Simulation summary

Ge2Si11C (space group Imm2) | HSE06 | calculated lowest direct bandgap 0.417 eV
CoNi5Cu4 (space group P4/mmm), uniaxial strain ε = -2.4% along [100] | MS1 (remark: doubtful) | DOS spin polarization near EF -49.06 %
TaMoO5 (space group P4/nmm) | mBEEF | V/N 13.9 A^3/atom
ordered Ba0.5Sr0.5Cl2 (space group P4/mmm), (110) biaxial strain, ε∥ = +2.4%, ε⊥ = 0 | mBJ | hole effective mass mh* harmonically averaged over directions 1.488 m_0
C12H18Cd2Cl4N6Te2 (space group P-1) | HSE06+D3(BJ) (remark: without LO-TO splitting) | highest Γ-point phonon frequency 3502 cm⁻¹
LaYAsSb (space group R3m) | MACE-MPA-0 (machine-learned potential) | V/N 29.8 A^3/atom
In7GaTe3Se5 (space group P3m1), biaxial ε∥ = +3%, (0001) plane | HSE06+D3 | calculated lowest direct bandgap 0.310 eV | elastic strain energy 12.70 meV atom⁻¹ | ⟨σ∥⟩ (tension positive) 2.121 GPa
β-KrF2 (space group P4_2/mnm), at 2 gigapascals | DD-r²SCANH | calculated band gap 7.54 eV
Co3Zn2Ga (space group P-3m1) | RPA@r²SCAN | ΔEf -0.06 eV per atom
Cd2Zn2S3Se (space group P3m1), on the lattice of Mg2Zn2S3Se | PBEsol | average nearest-neighbour interatomic distance 2.351 Å | mean distance d_avg of the 4 nearest atoms from the Cd site 2.475 Å
LuSe5 (space group Cmcm), at 3 gigapascals | TASK | calculated band gap 0.00 eV
Cd6HgSe7 (space group R3m) | Stillinger-Weber (force field) | G_VRH 29.16 GPa | VRH Young's modulus 73.97 GPa | second-order elastic constant C11 95.03 GPa | second-order elastic constant C12 33.94 GPa | second-order elastic constant C13 30.81 GPa | second-order elastic constant C33 98.17 GPa
BaCaSr2Zn2Bi4 (space group Cm), biaxial ε∥ = -1.5%, (001) plane | r²SCAN | cell parameter a 17.50 Å | b-axis length 4.704 Å | unit cell dimension c 8.196 Å | calculated density 6.511 g cm⁻³ | average nearest-neighbour interatomic distance 3.028 Å | shortest Ca–neighbor distance in the first coordination shell 3.125 Å
Ag2NiAu9 (space group C2/m) | PBEsol | calculated density 17.27 g cm⁻³ | average nearest-neighbour interatomic distance 2.806 Å | unit cell dimension c 4.965 Å | angle between the a and c axes of the conventional cell 90.34 deg | mean distance d_avg of the 12 nearest atoms from the Ni site 2.822 Å
NaBi2TaO6 (space group R3), R3 configuration, 50% heteroatomic pairs | HSE06 | calculated density 8.316 g cm⁻³ | average nearest-neighbour interatomic distance 2.092 Å | cell parameter a 5.807 Å | unit cell dimension c 29.45 Å
Pb2CdHgSe4 (space group P3m1) | WC | calculated lowest direct bandgap 0.462 eV
2H-WTe2 | TM | median energy of optical excitations 3.403 eV
CsAcTe2 (space group P63/mmc) | HSE06 | second-order elastic constant C33 38.26 GPa | second-order elastic constant C44 13.26 GPa | Poisson's ratio νH in the Hill approximation 0.267 | polycrystalline longitudinal sound velocity 2.717 km s⁻¹ | polycrystalline transverse sound velocity 1.531 km s⁻¹ | Debye temperature from elastic wave velocities 141.2 K
TiNiCo2 (space group P4/mmm) | PET-OMat-S (machine-learned potential) | ΔEf -0.33 eV per atom
V2Pd2GeSi (space group Pmc2_1) | r²SCAN | DOS within ~0.4 eV of EF 0.670 states/eV per atom | DOS spin polarization near EF 24.43 % | G_VRH 71.30 GPa | VRH Young's modulus 180.9 GPa | maximum local spin moment 1.477 μ_B | Poisson's ratio νH in the Hill approximation 0.269
Al3Sc2In2N7 (space group I4/mmm), biaxial ε∥ = -0.75%, (001) plane | r²SCAN | electron effective mass 0.33 m_0
Ni6CuGe (space group P-6m2) | r²SCAN (remark: doubtful: it includes the strain energy of another functional's geometry) | ΔEf -0.08 eV per atom
schneiderhöhnite (Fe4As5O13) | PBEsol (remark: not the ground state; doubtful: the cell isn't fully relaxed) | maximum local spin moment 3.817 μ_B
C10H16N4O4 (space group P2_1/c), at 2 gigapascals | HSE06+D3(BJ) | calculated lowest direct bandgap 4.860 eV